Simulation summary

1. monoclinic Mn-Fe-Co-Ni compound MnFeCo3Ni3 in C2/m, #12: r2SCAN net spin moment 1.69 μ_B/atom